DFT results

a vacancy of O at the 180° domain wall on (010) in polar orthorhombic (Pca21) HfO2, with the tetragonal pattern kept and the polar layers in register, at -2% biaxial strain across the polar axis, charge +2, defect at (0.25, 0.75, 0.25) of the non-polar parent's cell, 3-fold O site, one defect per 52 Å² of wall
functional: r²SCAN+rVV10
remark: not checked against measurements; the two domains differ here, though by symmetry they shouldn't; the periodic cell distorts the wall's potential step; uncorrected for its images' field, which can attract the wall
energy difference between the two domains (absolute value): 0.041 eV